Computed values

Formula & Symmetry & Theory & Remark & Highest zone-center phonon frequency [cm⁻¹] \\
\hline
magnesium zinc sulfide (MgZnS2) & P-4m2, No. 115 & r2SCAN+rVV10 & without LO-TO splitting & 359 \\